First-principles data

Within r2SCAN+rVV10, the etch step *OH + *OH → *O + H2O(g) (H2O forming from OH and a neighbouring OH; once the site has reacted with 2 HF) on bare rutile SnO2(110) (1.29 nm² cell) (remark: not checked against measurements; other bonds change too; sensitive to the slab's thickness; the initial surface may have a lower form) is found to have a reaction energy (to the separated products, at the best site found) of 2.29 eV.

Within r2SCAN ΔSCF, the (F_N + Mg_Ga) complex in gallium mononitride (charge -1, atom: Mg with 1 F at 1.91 Å and 3 N at 2.00 to 2.02 Å, part of the defect) (remark: such values missed their lab check, which had only other elements; the frozen core may make Mg's shifts 10 to 20% too large) is found to have a ΔE_B(Mg 2p) relative to Mg_Ga (q = -1) of 0.64 eV, an initial-state component of the Mg 2p XPS chemical shift, referenced to magnesium substituting for gallium in the -1 charge state of 0.59 eV and a core-hole screening contribution to the Mg 2p binding-energy shift with respect to substitutional Mg_Ga with charge -1 of 0.05 eV.

Interstitial N in rhombohedral BaTiO3 [R3m] was studied in DFT-r2SCAN (remark: the spin is unsure; a lower state may be missing), where its N site-projected magnetic moment inside the PAW augmentation sphere, defect charge 0 equals 0.46 μB.

Na_Al in ordered AlSb0.75As0.25 [P-43m, no. 215] (alloy with an ordered atomic arrangement) was studied in DFT-HSE06, where its 0–0 transition energy for electron capture starting from charge state -1 equals 0.77 eV, its lattice relaxation energy for electron capture by the -1 charge state equals 0.25 eV, its avg. phonon energy (e⁻ capture at q = -1) equals 24 meV, its lower-bound estimate of the Huang–Rhys parameter S for electron trapping in charge state -1 equals 10.6, its classical barrier for nonradiative electron capture in the -1 charge state equals 0.27 eV and its PL band maximum ħω_max for radiative capture of a CBM electron in charge state -1 equals 0.52 eV.

The reaction O-TaCl4* + AlEt3 → O-TaEtCl3* + AlEt2Cl (ligand swap with a co-reactant; following O-H* + TaCl5 → O-TaCl4* + HCl; the grafted Ta is bonded to one O and one OH of the surface) on α-cristobalite SiO2(101) surface with a single-silanol density of 4.9 nm⁻² (cell cross-section 1.63 nm² parallel to the surface) was studied in r2SCAN+rVV10, where its d(Ta–C) at the TS (bond formed) equals 2.30 Å, its d(Al–Cl) at the TS (bond formed) equals 2.24 Å, its TS bond length of the C–Al bond that is cleaved equals 2.39 Å, its TS bond length of the Ta–Cl bond that is cleaved equals 2.57 Å and its lower bound on ν‡ (imaginary mode, absolute value) equals 41 1/cm.

Within HSE06 on r2SCAN geometries, an O atom (bonded to 2 Ga and 1 Zn; 2.99 Å from the defect) at an O vacancy (charge +2; the missing O was bonded to 3 Ga; nearest metals Ga at 2.0 Å, Ga at 2.2 Å, Ga at 2.2 Å, Ga at 3.1 Å and Ga at 3.6 Å) in a-Ga-Zn-O (cation ratio Ga:Zn = 5:1) (remark: such values missed their lab check; a learned potential made the glass) is found to have a ¹⁷O quadrupole coupling constant (C_Q) of 5.48 MHz.

Within DFT-r2SCAN, hafnium metal [P6_3/mmc, no. 194] (stretched along [10-10], otherwise unconstrained) (remark: this method missed its lab check; in r2SCAN an instability sets in before the peak) is found to have an ideal tensile strength (ITS, first local maximum in true stress) of 13.9 GPa and an ideal strength normalized by Young's modulus of 0.086.

hydrolytic cleavage of the silicon–germanium bond of the SiGe model compound SiH2(GeH3)-GeH3 by H2O in an aqueous medium (adduct-free direct route in pure H₂O, 2 explicit waters in addition to the reactants) was studied in ωB97M-V/C-PCM//B3LYP-D4 (remark: this method missed its lab check; in ωB97M-V/SMD it lies below a neighboring minimum, so is no barrier from that side), where its TS2 free energy vs. free reactants (2 H transfers, 25 °C) equals 104.7 kJ mol⁻¹.

Within PBEsol ΔSCF on r2SCAN+rVV10 geometries, a surface Si atom (bonded to 3 N, and to As of the adsorbate; 0.3 Å below the adsorbate-free surface's top heavy atom) beside intact adsorbed AsH3 on bare β-Si3N4(0001) (coverage 0.67 per nm²) (remark: its lab check passed, but had no case like this; the surface is metastable, as it has a lower form; at best metastable, as a reacted form is lower) is found to have a Si 2p3/2 core-level binding energy (CLBE, from the surface's pre-adsorption vacuum level, aligned to one measured peak) of 106.72 eV and a Si 2p3/2 core-level shift with respect to the substrate line of -0.01 eV.

The (Cl_O + F_O) complex in alpha-aluminum(III) oxide [R-3c, no. 167] (charge -1, spin 1/2, about C1 symmetry, nucleus: Al with 5 O at 1.83 to 2.14 Å, 2.48 Å from the atom with the most spin) was studied in r2SCAN on HSE06 geometries (remark: this charge is never the stable one; the isotropic part lacks core polarization), where its ²⁷Al isotropic hyperfine coupling constant equals 400 MHz and its ²⁷Al anisotropic hyperfine constant b (A∥ = a + 2b) equals 16.9 MHz.

An O atom (bonded to 3 In and 1 Zn; 3.98 Å from the defect) at interstitial H (charge -1; as H on metal; nearest metals In at 1.9 Å, In at 2.2 Å, In at 2.7 Å, In at 2.8 Å and Ga at 2.9 Å) in amorphous oxide with a metal composition of In:Ga:Zn = 3:2:1 was studied in DFT-r2SCAN (remark: not checked against measurements; a learned potential made the glass; usually not the lowest form at this charge; without the cell's charged background, about 0.2 eV higher per unit of positive charge; with the core hole its sign may differ), where its initial-state oxygen 1s core-electron binding energy minus its mean value in the film without defects equals -0.12 eV and its initial-state oxygen 1s core-electron binding energy minus that of the same atom without the defect equals -0.26 eV.

Within PBEsol on HSE06 geometries, the (S_N + Si_Al) complex in aluminium nitride (charge +1, spin 1/2, about Cs symmetry, nucleus: S with 3 Al at 2.23 to 2.27 Å and 1 Si at 2.30 Å, part of the defect, 2.3 Å from the atom with the most spin) is found to have a ³³S NQCC of -4.23 MHz and an integrated spin magnetization in the atom's Voronoi volume of 0.007 electrons.

A Ga atom (bonded to 4 O at 1.87 to 1.92 Å) in amorphous oxide with a metal composition of In:Ga:Zn = 1:3:2 (no defects, quench #8) was studied in HSE06 on r2SCAN geometries (remark: such values missed their lab check; a learned potential made the glass), where its C_Q(⁷¹Ga) equals 41.3 MHz.

The (Hf_Al + Mg_Al) complex in rhombohedral perovskite lanthanum aluminium oxide (charge 0, atom: Hf with 6 O at 1.98 to 2.03 Å, part of the defect) was studied in PBEsol ΔSCF on r2SCAN geometries (remark: such values missed their lab check, which had only other elements; the frozen core may make Hf's shifts 10 to 20% too large), where its ΔE_B(Hf 4f) relative to Hf_Al (q = +1) equals -0.21 eV.

Within rev-vdW-DF2 with HSE06 band edges, Er_As in monoclinic diarsenic triselenide (Wyckoff site 4e with 3 Se neighbors at an average distance of 2.42 Å, chemical potentials set to those of the pure elements) (remark: a lower state may be missing; not converged with the cell's size; the guest's 4f shell is frozen; not checked against measurements) is found to have a formation energy with the Fermi level at midgap of -3.35 eV and an energetically most favorable charge state, Fermi level halfway between VBM and CBM of 0.00 e.

Within harmonic transition-state theory on optB88-vdW//rev-vdW-DF2, the splitting of surface-bound H2O2 into 2 surface-bound OH fragments on the (111) face of rhodium already carrying 3.0 PF3 per square nanometer (1.01 nm² of surface per periodic cell) (remark: the same calculation in rev-vdW-DF2 missed its lab check on clean surfaces' barriers; any barrier to entering the layer is left out) is found to have a log10 of the reactive uptake coefficient at 300 °C, excluding site blocking by the layer of 0.0.

A Ga atom (bonded to 4 O; 3.11 Å from the defect) at interstitial H (charge +1; as a hydroxyl; nearest metals Ga at 2.5 Å, Ga at 2.6 Å, In at 2.8 Å, Ga at 2.8 Å and Ga at 2.8 Å) in a-In-Ga-O (cation ratio In:Ga = 1:5) was studied in DFT-r2SCAN (remark: such values missed their lab check; a learned potential made the glass; includes a lasting rearrangement of the glass), where its C_Q(⁷¹Ga) equals -27.9 MHz and its η_Q equals 0.78.

Within r2SCAN-D4//ωB97X-D3(BJ), the gas-phase dissociative ionization e⁻ + MgCl(NiPr2) → MgCl⁺ + NiPr2 + 2 e⁻ (remark: not checked against measurements) is found to have a thermochemical onset at 0 K of 10.60 eV.

CH3CH(CH3)OH* → CH3C(CH3)OH* + H* on Mo(110) precovered with 8.0 Cl/nm² (1.12 nm² of surface per periodic cell) was studied in harmonic transition-state theory on RPBE//rev-vdW-DF2 (remark: the layer rearranges into a higher form than its reference, and a lower one may exist; the barrier may be too low, as DFT didn't follow the whole path; may be too fast, as any rise to the separated fragments isn't counted), where its log10 of the reactive uptake coefficient at 300 °C, excluding site blocking by the layer equals -23.4.

the reaction Ti(CH3)Cl3* + SiCl3* → Ti(CH3)Cl2* + SiCl4* on Si/Ti-terminated C54-TiSi2(131) (axes a < b < c) was studied in r2SCAN+rVV10//rev-vdW-DF2 (remark: the same calculation in rev-vdW-DF2 missed its lab check; the saddle has no imaginary mode on a rigid slab), where its activation barrier from reactants adsorbed at infinite separation equals 1.55 eV.

Ru_Mg in ordered Mg0.5Zn0.5O [Pmc2_1, no. 26] (alloy with an ordered atomic arrangement) was studied in DFT-HSE06, where its nearest-neighbor Ru-O distance (charge state 0) equals 2.08 Å and its displacement of Ru from the lattice site in charge state 0 equals 0.20 Å.

Within DFT-r2SCAN, H-decorated C_Si near the (001) Si–Si4O5N2 interface (Si side of interface 1, d = 3.5 Å) (remark: one site in one model; not checked against measurements) is found to have an E_bind of H (isolated-atom reference, positive = stable against loss of the atom), same charge 0 with and without the atom of 2.30 eV, a H detachment energy to a free atom (electron chemical potential at the Si valence band top, positive if bound) of 2.30 eV, a binding energy referenced to a single H atom in vacuum (Fermi level midway between the Si VBM and CBM, positive for exothermic binding) of 2.30 eV and a dissociation energy to release a free H atom with the Fermi level at the CBM of Si (positive if bound) of 2.30 eV.

An In atom (bonded to 5 O; 2.77 Å from the defect) at an O vacancy with one H 4.0 Å away (charge +1; as H on metal; the missing O was bonded to 1 In and 2 Zn; the metals nearest to the vacant site are Zn at 1.8 Å, In at 2.2 Å, Zn at 2.3 Å, In at 2.8 Å and Ga at 3.1 Å) in amorphous InGaZnO4 generated with a cooling rate of 270 K/ps was studied in DFT-r2SCAN (remark: not checked against measurements; a learned potential made the glass; includes a lasting rearrangement of the glass; without the cell's charged background, about 0.2 eV higher per unit of positive charge; with the core hole its sign may differ), where its initial-state indium 1s core-electron binding energy minus its mean value in the film without defects equals 0.38 eV and its initial-state indium 1s core-electron binding energy minus that of the same atom without the defect equals 0.13 eV.

a single Sn adatom at a B step (with a triangular microfacet) of Ir(111) was studied in r2SCAN+rVV10 (remark: this method missed its lab check on barriers; the program warned about an electronic state), where its terrace migration energy for hopping, upper terrace equals 0.155 eV, its diffusion barrier for hopping along the lower step edge equals 0.463 eV, its descent saddle-point energy for the hop mechanism, relative to the upper-edge adsorption site equals 0.422 eV and its Ehrlich–Schwoebel barrier for hopping (step-descent saddle energy minus terrace saddle energy) equals 0.198 eV.